DFT results

formula & symmetry & case & method & remark & result & experiment \\
\hline
CoCu5Al & R3m & (11-20) surface, 6.4 Å film & MACE-MPA-0 (machine-learned potential) & - & E$_{surf}$ 1.42 J/m^2 & - \\
α-magnesium sesquicarbide & - & lead dopant on a magnesium site, 1 in 16 & MACE-MPA-0 (machine-learned potential) & - & ΔE$_{sub}$ 2.87 eV & - \\
La$_9$AlSn$_2$ intermetallic & P4/mmm & arsenic dopant on a tin site, 1 in 4 & r2SCAN & - & ΔE$_{sub}$ -0.35 eV & - \\
MgHfZn$_{11}$ intermetallic & P$\bar{1}$ & - & HSE06 & - & DOS within ~0.4 eV of E$_F$ 0.196 states/eV per atom & - \\
wolframite-type magnesium molybdate & - & germanium dopant on an oxygen site (next to 1 Mg and 2 Mo), 1 in 16 & HSE06 & doubtful: two programs disagree under PBEsol & theoretical HOMO-LUMO gap 1.697 eV; largest atomic spin magnetic moment 0.556 μB & - \\
copper gallium telluride & P3m1 & iodine dopant on a tellurium site (next to 3 Cu and 1 Ga), 1 in 18 & PBEsol & - & ΔE$_{sub}$ 0.20 eV & - \\
NiCu$_2$Al$_3$ intermetallic & P4/mmm & - & LDA & - & theoretical VBM–CBM gap 0.00 eV & - \\
Mn3GeC & R-3m & - & r2SCAN & - & DOS within ~0.4 eV of E$_F$ 0.503 states/eV per atom; spin polarization near the Fermi level -46.89 %; largest atomic spin magnetic moment 3.344 μB & - \\
distrontium cuprate & Immm & - & BEEF-vdW & - & DOS within ~0.4 eV of E$_F$ 0.128 states/eV per atom & - \\
RbMgCrF$_6$ (rubidium magnesium chromium fluoride) & P312 & nickel dopant on a chromium site, 1 in 6 & r2SCAN & doubtful: the run may have ended in a false, metastable or unconverged electronic or spin state & average nearest-neighbor distance at the 6-coordinate dopant site 1.966 Å & - \\
LaAgCdP$_2$ (lanthanum silver cadmium phosphide) & P3m1 & nickel dopant on a silver site, 1 in 9 & DD-r2SCANH & - & cell spin magnetic moment 1 μB; largest atomic spin magnetic moment 0.709 μB & - \\
BaMgF4 & Cmcm & - & HSE06 & - & a 4.171 Å; lattice constant b 14.55 Å; c-axis length 5.758 Å; D$_{calc}$ 4.515 g/cm3; mean nearest-neighbor separation 2.083 Å; separation of the closest pair of atoms 1.941 Å & BaMgF4 (orthorhombic, Cmc21): density 4.539 g/cm³ (293 K, X-ray density) \\